Calculated properties

compound	symmetry	case	theory	result	observed
ordered CaBr0.5Cl3.5	P1, #1	-	r2SCAN+D4	average ε∞ 3.640; long-wavelength index of refraction (isotropic average) 1.908	-
Ag4SiGeSe6	Cm	on the lattice of Ag4SiGeS6	revTPSS	density of states N(E) averaged over approximately EF ± 0.4 eV 0.076 states/eV per atom	-
NbNi	P4/mmm	-	PET-OMat-S (machine-learned potential)	Voigt–Reuss–Hill shear modulus 52.33 GPa; Young's modulus E in the Hill approximation 143.0 GPa; C11 311.0 GPa; C12 103.9 GPa; C13 124.3 GPa; C33 277.4 GPa	NbNi (amorphous): Young's modulus = 132 GPa (298 K)
N2 Si1 Zn1	P3m1, #156	-0.75% uniaxial strain along [11-20]	DFT-r2SCAN	strain averaged over the two transverse directions 0.175 %	-
Cs1 O2 Sc1	P4/nmm, #129	-	vdW-DF-cx	E_form -3.0 eV/atom	-
Al1 Cu2 S4 Tl1	I-42m, #121	-	DFT-PBEsol	V/N 20 Å3/atom	-
Ba4 Cl1 Sb1 Te2	I4/mmm, #139	-	PET-MAD-S 1.6 (machine-learned potential)	bulk modulus B0 28 GPa	-
O2 Si1	P6322, #182	+2.25% shear strain between [11-20] and [1-100]	WC	energy relative to the unstrained structure -1.157 meV/atom; shear component of the stress tensor 0.863 GPa	-
C1 Mo2 V1	P63/mmc, #194	-	DFT-r2SCAN	density of states N(E) averaged over approximately EF ± 0.2 eV 0.573 states/eV per atom; near-EF spin polarization 20.60 %; max. atomic spin moment ms 1.203 Bohr magnetons	-
Hg3SSe2	Cmc21	-	PET-OMat-S+D3(BJ) (machine-learned potential)	E_form -0.2 eV/atom	-
TiO2(B)	C2/m	+1.5% uniaxial strain along [001]	DFT-PBEsol	energy relative to the unstrained structure 1.653 meV/atom; uniaxial stress (tension positive) 2.962 GPa	-
Ag4 Cs1 K1 Rb2 S4	C2/m, #12	+1% biaxial strain in the (100) plane	evGW0@r2SCAN	calculated Eg^dir 1.288 eV	-
In1 Ti3	Pm-3n, #223	-	DFT-r2SCAN	E_form -0.2 eV/atom	-
Ga1 In1 N4 Zn1 Zr1	Pm, #6	-	optB88-vdW	calculated band gap 0.4 eV	-
Cu1 Li1 Mg1 S4 Sn1	I-4, #82	-	DFT-r2SCAN	electron effective mass 0.29 m0	-
MoGaOBr4	C2	on the lattice of MoGaOCl4	r2SCAN+rVV10	max. atomic spin moment ms 0.831 Bohr magnetons	-